DFT results

harmonic transition-state theory on rev-vdW-DF2 run on reaction chd* → cyclo[CH2CHCHCHCHCH]* + H* on Rh(111) precovered with 1.3 hfac per nm², 1.57 nm² cell, chd: 1,3-cyclohexadiene, hfac: hexafluoroacetylacetonate (remark: this method missed its lab check on clean surfaces' barriers; may be too fast, as any rise to the separated fragments isn't counted) finished: lg(k_fwd/s⁻¹) at 200 °C = 11.4, lg(k_fwd/s⁻¹) at 300 °C = 11.8, lg(k_fwd/s⁻¹) at 400 °C = 12.0